(1 0 0) InCuSr2O3S surface in No. 129, top layer InCuSr2O3S, then InCuSr2O3S, from the bulk band edges by HSE06 → ionization potential 3.9 eV
(1 0 0) K2SrCuN6O12 surface in No. 69, top layer a half-occupied layer of K2O4, then N, from the bulk band edges by r²SCAN → ionization potential 4.9 eV
(1 0 0) NdP5 surface in No. 11, top layer Nd, then 3 P, from the bulk band edges by r²SCAN (remark: 4f levels left out) → ionization potential 3.9 eV
(10-11) CdMg2O3 surface in No. 164, top layer a half-occupied layer of Cd, then O, from the bulk band edges by r²SCAN → ionization potential 5.1 eV